First-principles data

| Crystal | System | Functional | Remark | Energy change on reactant adsorption (adsorbed minus separated) [eV] |
|---|---|---|---|---|
| (101) face of α-cristobalite (SiO2) bearing 4.9 single silanols (≡Si–OH) per square nanometre | reaction O-AlEt2* + N2H4 → O-AlEt(NHNH2)* + C2H6 (co-reactant's ligand exchange; following O-H* + AlEt3 → O-AlEt2* + C2H6; the grafted Al is bonded to one O and one OH of the surface), periodic cell with a 1.63 nm² cross section | rev-vdW-DF2//r2SCAN+rVV10 | not checked against measurements; includes a rearrangement of the surface | -1.12 |